Computed values

Within HSE06 ΔSCF on r2SCAN+rVV10 geometries, a surface Zn atom (bonded to 3 O, and to N of the adsorbate; 1.2 Å below the adsorbate-free surface's top heavy atom; one of 2 alike) beside the adsorbed product of the step O-H* + Sn(tBu)(NMe2)3 → O-Sn(tBu)(NMe2)2* + HNMe2 on hydroxylated w-ZnO(0001) with a bridging OH coverage of 5.6 nm⁻² (coverage 0.92 per nm²) (remark: its lab check passed, but had no case like this; the slab has an unscreened polarization field; the slab's own field lowers the top's lines by roughly 0.2 eV against the substrate's; the product may have lower forms) is found to have a Zn 2p3/2 chemical shift referenced to the substrate's own Zn 2p3/2 line of 0.10 eV.